| formula | symmetry | system | functional | remark | result |
|---|---|---|---|---|---|
| SbPbAsO6 | P312 | (11-20) surface, 5.2 Å film | r²SCAN | - | mean distance to the closest neighbouring atom 1.857 Å; extent of the slab's atomic coordinates along the surface normal 4.188 Å; min. internuclear distance 1.662 Å |
| GaS | R-3m | germanium-on-gallium substitution (Ge_Ga), +2.4% biaxial strain in the (0001) plane, 1/14 doping | LDA | doubtful: it includes the strain energy of another functional's geometry | substitutional energy 1.74 eV |
| dhcp Co | P63/mmc | (0001) surface, 6.1 Å film | GGA-PBE | - | magnetic moment per atom 1.66 μB per atom |
| ordered GaSe0.5S0.5 | P-6m2 | chlorine-on-sulfur substitution (Cl_S), on 1 of 8 sublattice sites | r²SCAN+rVV10 | doubtful: the moment doesn't fit the electron count, so bands are partly filled on this k-mesh | theoretical largest gap near EF 0.379 eV; theoretical E_gap (HOMO-LUMO) 0.000 eV |